[PBE+D3(BJ)] Bi2SbAsSe3Te3 [Pm]: energy of mixing from Bi2Sb2Se3Te3 and Bi2As2Se3Te3 in the Cm structure = 2.992 meV/atom